{"compound": "Fe3Pt2Ni3", "space_group": "Pmmm", "system": "neutral Ni vacancy (next to 4 Fe, 4 Ni and 4 Pt), 32-atom cell, from the pure elements", "method": "BEEF-vdW", "remark": "doubtful: it includes the strain energy of another functional's geometry", "defect formation energy [eV]": 1.3}